With r2SCAN+SOC + Boltzmann transport with a constant mean free path, we obtain for BaAu5 (space group P6/mmm) (r2SCAN structure) (remark: the same calculation in r2SCAN missed its lab check; so anisotropic that a polycrystal's value can lie far from the mean) a 295 K Hall concentration (unsigned, from the mean Hall coefficient) of 2.98 ×10²² cm⁻³ and a Hall mobility at 295 K normalized to a 1 nm mean free path of 1.39 cm²/Vs.
Calculations on a 5-layer stack of H-MoTe2 in AbA BcB CaC AbA BcB stacking (stacking notation starts at the bottom, capitals mark anions) with HSE06-D3(BJ) on r2SCAN+rVV10 geometries (remark: not checked against measurements) yield an electrostatic potential jump from the vacuum below to the vacuum above of -212.7 mV and an out-of-plane polarization P_2D (positive upward) of -1.883 pC/m.
With r2SCAN+rVV10//rev-vdW-DF2, we obtain for CH2CHCHCH2 adsorbed on Ir(111) (remark: the same calculation in rev-vdW-DF2 missed its lab check) a ΔE_ads (negative for stable adsorption) of -2.83 eV and a reaction energy of formation from gaseous CH4 and gaseous H2 of 2.51 eV.
Calculations on the breaking of the Si–N bond by an aqueous HF2⁻ ion in a Si(OSiH3)3-NHSiH3 cluster representing silicon oxynitride (3 added explicit waters, c(etchant) = 1 mol/L, along the associative path) with PBE0-D3(BJ)/SMD//B3LYP-D4 (remark: this method missed its lab check; ωB97M-V's Si-N barriers are far below those from measured etch rates) yield a largest free energy barrier at 25 °C measured from the reactants or any preceding minimum of 54.5 kJ mol⁻¹ and a log10(k_Eyring/s⁻¹) per bond at 25 °C with 1 mol/L etchant of 3.3.
Calculations on C substituting for O in monoclinic zirconium(IV) oxide (space group P2_1/c) (charge +1, spin 1/2, on the O site with 3 Zr at a mean 2.09 Å, about C1 symmetry, nucleus: O with 4 Zr at 2.12 to 2.30 Å, 2.6 Å from the atom with the most spin) with HSE06 (remark: this charge is never the stable one; the sign means little, as η is near 1) yield a quadrupolar coupling constant χ of oxygen-17 of 1.01 MHz and an EFG asymmetry parameter η of 0.98.
With r2SCAN+rVV10, we obtain for antipolar Pbca-ZrO2 with 3.12% of the host cations replaced by magnesium and 1.56% of the oxygen sites left vacant to compensate (Zr31MgO63 SQS supercell, one configuration, matched to the polar phase's (111) plane at -2% biaxial strain, own lowest-energy orientation) a CN_eff(Mg) of 5.8, a mean bond distance of Mg to its bonded neighbours of 2.109 Å, a CN_eff(Zr) of 6.7, a mean bond distance of Zr to its bonded neighbours of 2.134 Å, a CN_eff(O) of 3.4 and a mean bond distance of O to its bonded neighbours of 2.132 Å.
Calculations on a vacancy on the Ge sublattice neighboring F at an interstitial site in zinc-blende SiGe (an ordered alloy, charge -2, spin 1/2, about Cs symmetry, nucleus: Ge with 3 Si at 2.39 to 2.45 Å, with the most spin, mean of 2 alike) with PBEsol on HSE06 geometries (remark: the isotropic part lacks core polarization) yield an isotropic hyperfine coupling A_iso of the ⁷³Ge nucleus of -152 MHz and a ⁷³Ge axial hyperfine parameter b (defined by A∥ = a + 2b) of -6.15 MHz.
With HSE06 on r2SCAN geometries, we obtain for an In atom (bonded to 5 O; 3.46 Å from the defect) at interstitial H (charge -1; as H on metal; nearest metals Zn at 1.6 Å, Ga at 2.2 Å, Zn at 2.7 Å, Ga at 2.9 Å and In at 3.0 Å) in amorphous In-Ga-Zn oxide (In:Ga:Zn = 1:3:2) (remark: such values missed their lab check, which had only other elements; a learned potential made the glass; usually not the lowest form at this charge) an indium-115 quadrupolar coupling C_Q of -307 MHz.
Calculations on SiH3OC(CH3)(CHC(CH3)(O)) on Rh(111) with detailed balance with unit sticking on r2SCAN+rVV10//rev-vdW-DF2 (remark: the same calculation in rev-vdW-DF2 missed its lab check on binding energies; a lower, chelated state may have been missed; some starts fell apart, so it may be short-lived; the slab's lower magnetic state isn't used) yield a log10 k_des (s⁻¹) at 200 °C of -6.0, a log10 k_des (s⁻¹) at 300 °C of -1.7 and a log10 k_des (s⁻¹) at 400 °C of 1.3.
With r²SCAN, we obtain for an O atom (bonded to 3 In; 3.58 Å from the defect) at interstitial H (charge -1; as a hydroxyl; nearest metals Zn at 2.7 Å, In at 2.8 Å, In at 2.8 Å, In at 2.8 Å and Zn at 2.9 Å) in amorphous multicomponent oxide with In, Ga and Zn cations in a mole ratio of 5:1:3 (remark: not checked against measurements; a learned potential made the glass; it may ionize in a larger cell; metals trap two of the electrons, and in HSE06 such forms are almost never as stable as charge +1; includes a lasting rearrangement of the glass; without the cell's charged background, about 0.2 eV higher per unit of positive charge; with the core hole its sign may differ) an initial-state chemical shift of the O 1s binding energy from its mean in the defect-free film of -0.19 eV and an initial-state oxygen 1s core-electron binding energy minus that of the same atom without the defect of 0.20 eV.
With r²SCAN, we obtain for a Ga atom (bonded to 6 O; 3.62 Å from the defect) at interstitial H (charge +1; as a hydroxyl; nearest metals In at 2.5 Å, In at 2.7 Å, In at 2.7 Å, In at 2.7 Å and Zn at 2.7 Å) in amorphous multicomponent oxide with In, Ga and Zn cations in a mole ratio of 2:2:1 (remark: not checked against measurements; a learned potential made the glass; includes a lasting rearrangement of the glass; without the cell's charged background, about 0.2 eV higher per unit of positive charge; with the core hole its sign may differ) an initial-state chemical shift of the Ga 1s binding energy from its mean in the defect-free film of -0.51 eV and an initial-state gallium 1s core-electron binding energy minus that of the same atom without the defect of -0.18 eV.
Calculations on ScCu2 (space group I4/mmm) with GGA-PBEsol (remark: not checked against measurements) yield a combined area of the spin-up and spin-down Fermi surfaces of 22.8 Å⁻², an average carrier speed at the Fermi level of 5.93 ×10⁵ m/s and a density of states at the Fermi level of 0.395 states/(eV atom).
With r²SCAN, we obtain for Ag at an interstitial site in beta-trisilicon tetranitride (space group P6_3/m) (total spin moment of 1 μB in the -2 charge state and 0 μB in the -3 charge state) (remark: one charge is never the lowest (negative U); such energies were too low in their lab check) a vertical photoionization energy for electron emission from charge state -3 of 1.14 eV and a vertical transition energy for radiative hole capture, initial charge state -3 of 3.84 eV.
With LDA, we obtain for Ba-substituted m-phase Hf0.5Zr0.5O2 (P21/c) with a Ba cation fraction of 6.25% and a compensating O-vacancy fraction of 3.12% (Hf15Zr15Ba2O62 SQS supercell, one configuration, matched to the polar phase's (111) plane at -2% biaxial strain, own lowest-energy orientation) (remark: not checked against measurements) a mean static relative permittivity at constant strain of 19.8, an εr,⊥ (static, clamped), long axis ~55° and twofold axis ~55° to the film's normal, normal within its acute angle of 19.7, a mean electronic dielectric constant of 5.15, a smallest principal component of the clamped static dielectric tensor of 15.8, an ε2^S (static, ε1^S ≤ ε2^S ≤ ε3^S, principal values) of 20.5 and a largest eigenvalue of the static dielectric tensor at fixed strain of 23.1.
Calculations on zinc blende AlN with Sc on 12.5% of the cation sites (stress-free, one quasi-random Al42Sc6N48 cell) with r²SCAN yield an a-axis lattice constant of 4.433 Å.
Calculations on the inversion domain boundary of the type IDB* on (10-10) in ZnS (space group P63mc) (after sliding sideways from the ideal structure) with LDA on r2SCAN geometries (remark: not checked against measurements) yield a planar fault energy of 179 mJ/m².